According to r²SCAN+rVV10, Hg2Cd2TeS3 (No. 35) has a volume of 27.5 Å³ per atom.